Computed values

1. MnNiCu2 [I-4m2], (100) surface, 3.6 Å film: HSE06 hybrid DFT electronic density of states near the Fermi level (within about 0.2 eV) 0.282 states/eV per atom, maximum spin magnetic moment on a single atom 4.432 μ_B
2. (1 0 0) Al2 Ga5 Zn4 surface [C2/m, #12], 10.4 Å slab: optB86b-vdW electronic density of states near the Fermi level (within about 0.2 eV) 0.346 states/eV per atom
3. Fe3Co2Ni3 [P4mm], (110) surface, 8.6 Å film: r2SCAN meta-GGA electronic density of states near the Fermi level (within about 0.2 eV) 0.732 states/eV per atom, spin polarization ratio near the Fermi energy -59.11 %, maximum spin magnetic moment on a single atom 3.291 μ_B
4. (1 0 1) Ag1 Sn1 surface [I4/m, #87], 8.9 Å slab: DFT-LDA electronic density of states near the Fermi level (within about 0.2 eV) 0.408 states/eV per atom
5. LaYAl2 [P4/mmm]: DFT (PBEsol) electronic density of states near the Fermi level (within about 0.2 eV) 0.420 states/eV per atom, average band velocity magnitude at E_F 4.515 10⁵ m/s, Hill-averaged shear modulus G_H 35.03 GPa, isotropic Young's modulus in the Voigt–Reuss–Hill (VRH) scheme 88.16 GPa, c11 79.08 GPa, c12 50.40 GPa
6. Mg4ZnIn5 [P4/mmm], (110) surface, 4.5 Å film: BEEF-vdW (remark: doubtful) electronic density of states near the Fermi level (within about 0.2 eV) 0.541 states/eV per atom
7. eta-AuSn4 [Ccce], (010) surface, 17.6 Å film: HSE06 hybrid DFT (remark: doubtful) electronic density of states near the Fermi level (within about 0.2 eV) 0.454 states/eV per atom
8. (11-20) C1 Hf1 N1 Ta1 surface [P3m1, #156], 6.2 Å slab: DFT (PBEsol) electronic density of states near the Fermi level (within about 0.2 eV) 0.544 states/eV per atom
9. Pr1 Te2 Tl1 [R-3m, #166]: PBEsol+U electronic density of states near the Fermi level (within about 0.2 eV) 1.345 states/eV per atom, average band velocity magnitude at E_F 1.469 10⁵ m/s, spin polarization ratio near the Fermi energy 83.39 %, maximum spin magnetic moment on a single atom 2.243 μ_B
10. Fe1 Si2 Zr2 [P4/mbm, #127]: HSE06 hybrid DFT electronic density of states near the Fermi level (within about 0.2 eV) 0.347 states/eV per atom
11. FeAuZn [P4/nmm], (101) surface, 11.3 Å film: HSE06 hybrid DFT electronic density of states near the Fermi level (within about 0.2 eV) 0.339 states/eV per atom, maximum spin magnetic moment on a single atom 3.217 μ_B
12. Ba5CaMg4 [P4/mmm]: DFT-LDA electronic density of states near the Fermi level (within about 0.2 eV) 0.921 states/eV per atom
13. (0 0 1) Au8 Ga2 Sc1 surface [C2/m, #12], 19.4 Å slab: HISS electronic density of states near the Fermi level (within about 0.2 eV) 0.216 states/eV per atom
14. (1 0 0) In5 Sr1 surface [Cmmm, #65], 4.7 Å slab: r2SCAN meta-GGA (remark: doubtful) electronic density of states near the Fermi level (within about 0.2 eV) 0.572 states/eV per atom
15. Ga2 Ge4 La3, (001) thin film, around 8 Å in thickness, indices relative to the ordered structure's axes: optB88-vdW electronic density of states near the Fermi level (within about 0.2 eV) 0.457 states/eV per atom
16. Au4 In2 Sb1 [R-3m, #166]: r2SCAN meta-GGA (remark: doubtful: it relaxed to a cell whose proportions differ from the given one's by over 8%) electronic density of states near the Fermi level (within about 0.2 eV) 0.388 states/eV per atom
17. Fe1 Mn2 Ni2 Pd1 [P4mm, #99]: HSE06 hybrid DFT electronic density of states near the Fermi level (within about 0.2 eV) 0.286 states/eV per atom, spin polarization ratio near the Fermi energy -26.83 %, maximum spin magnetic moment on a single atom 4.151 μ_B
18. FeSi2 [P4/mmm], (110) surface, 9.5 Å film: r2SCAN meta-GGA electronic density of states near the Fermi level (within about 0.2 eV) 0.427 states/eV per atom
19. Cu2 Ir1 Mg4, (0001) thin film, thickness t ≈ 14 Å (ordered-cell indices), Al substitution at the outermost Mg sites: HSE06 hybrid DFT electronic density of states near the Fermi level (within about 0.2 eV) 0.395 states/eV per atom
20. manganese disulfide (MnS2) [R-3m, #166], 2D sheet, 4-layer stack: vdW-DF2 electronic density of states near the Fermi level (within about 0.2 eV) 0.314 states/eV per atom, spin polarization ratio near the Fermi energy -24.79 %, maximum spin magnetic moment on a single atom 2.807 μ_B
21. (1 1 0) Sc6 Se5 surface [C2/m, #12], 10.8 Å slab: DFT (PBEsol) electronic density of states near the Fermi level (within about 0.2 eV) 0.827 states/eV per atom
22. Ga1 Ir2 Si1 Y1 [P4/nmm, #129]: r²SCAN+SOC electronic density of states near the Fermi level (within about 0.2 eV) 0.517 states/eV per atom
23. (0 0 1) Cu1 Ge1 Ta1 surface [Pnma, #62], 11.1 Å slab: r2SCAN meta-GGA electronic density of states near the Fermi level (within about 0.2 eV) 0.442 states/eV per atom
24. (1 0 0) C1 O5 Ti4 surface [C2/m, #12], 6.1 Å slab: DFT (PBEsol) (remark: doubtful) electronic density of states near the Fermi level (within about 0.2 eV) 0.441 states/eV per atom
25. (3 1 1) L12 FePd3 surface [Pm-3m, #221], 3.5 Å slab: AM05 electronic density of states near the Fermi level (within about 0.2 eV) 0.865 states/eV per atom, spin polarization ratio near the Fermi energy -47.74 %, maximum spin magnetic moment on a single atom 3.459 μ_B
26. (0 0 1) In1 N1 Zr2 surface [Cmcm, #63], 9.2 Å slab: DFT (PBEsol) electronic density of states near the Fermi level (within about 0.2 eV) 0.568 states/eV per atom
27. Hf6NiSe2 [P-62m], (10-10) surface, 19.0 Å film: r2SCAN meta-GGA electronic density of states near the Fermi level (within about 0.2 eV) 0.701 states/eV per atom
28. Pt2Ni3Al5 [P4/mmm]: HISS electronic density of states near the Fermi level (within about 0.2 eV) 0.274 states/eV per atom
29. (10-11) Mo1 N3 Ta2 surface [P-62m, #189], 9.7 Å slab: r²SCAN+SOC electronic density of states near the Fermi level (within about 0.2 eV) 0.328 states/eV per atom
30. Co1 Mn1 Si1 V1 [F-43m, #216]: LDA+SOC electronic density of states near the Fermi level (within about 0.2 eV) 1.052 states/eV per atom, maximum spin magnetic moment on a single atom 0.513 μ_B, maximum absolute m_orb over all atomic sites 0.008 μ_B
31. (0 1 0) Ni5 Ti1 surface [Cmmm, #65], 10.5 Å slab: MS-PBEl electronic density of states near the Fermi level (within about 0.2 eV) 1.078 states/eV per atom
32. (0 1 0) orthorhombic copper germanium selenide surface [Imm2, #44], 5.8 Å slab: r²SCAN+D3(BJ) electronic density of states near the Fermi level (within about 0.2 eV) 0.162 states/eV per atom